DFT results

Q: What does PBEsol + Boltzmann transport with a constant mean free path give for orthorhombic TiNiSi (space group Pnma) (r2SCAN structure, axes b < a < c) (remark: not checked against measurements)?
A: The three-axis average of the transverse orbital MR at a field-mean free path product of 100 T nm is 3.9 %, the three-axis average of the transverse orbital MR at a field-mean free path product of 1000 T nm is 110 %, the orbital Δρ/ρ (B ∥ I, three-axis average, Bℓ = 100 T nm) is 1.5 % and the orbital Δρ/ρ (B ∥ I, three-axis average, Bℓ = 1000 T nm) is 20 %.

Q: What does rev-vdW-DF2 give for an ordered monolayer of the phosphonic acid C2H7O3P (R-PO(OH)2 → RPO3H* + ½ H2, R = ethyl) on bare Cu(100) surface (molecular coverage 5.26 nm⁻², 2 per periodic cell) (remark: this kind of calculation missed its lab check; such changes were mostly too negative; a proton has passed between the heads, so the equation gives their average form)?
A: The work function change upon coating is -0.89 eV.

Q: What does transition-state theory on rev-vdW-DF2//r²SCAN+rVV10 give for MoCl5 adsorbed on a full inhibitor layer of pivalic acid (bound by tBuCOOH → C5H9O2* + ½ H2; 3.9 per nm²) on pristine (100) surface of TiN (surface cell area 1.78 nm²) (remark: not checked against measurements; each molecule is taken to wait as the bound ion; the adsorbed precursor is ionized, so this holds only at about one per cell; the reference layer relaxed to a lower form; with estimated vibrations)?
A: The Arrhenius parameter Ea of molecular desorption at 400 °C is 1.08 eV, the log10 of the rate constant for non-dissociative desorption in s⁻¹ at 250 °C is 6.4, the log10 of the rate constant for non-dissociative desorption in s⁻¹ at 400 °C is 8.7 and the log10 of the rate constant for non-dissociative desorption in s⁻¹ at 550 °C is 10.2.

Task: estimate the LDA on r²SCAN+rVV10 geometries result for Al_Zr–V_O complex at the 180° (010) domain wall in orthorhombic Pca2_1 ZrO2 (wall without tetragonal-mode reversal or polar-layer shift, moving with O kept inside its metal tetrahedron, one q = +1 complex per 54 Å² of wall, located at (0, 0, 0) and (-0.25, -0.25, 0.25) in the non-polar parent cell, 3-fold O site) (remark: not checked against measurements).
Answer: barrier to domain-wall motion in the defect-free reference, same wall area 0.174 eV